DFT results

We ran DFT-r2SCAN on tin substituted for silicon at the (113) twin boundary in C54-structured TiSi2 (substituting for Si 1.8 Å from the boundary plane, one solute atom per 0.72 nm², with a the shortest axis and c the longest) (remark: not checked against measurements) and found that its energy change on moving the solute from a substitutional site in bulk TiSi2 to the segregation site is -0.49 eV.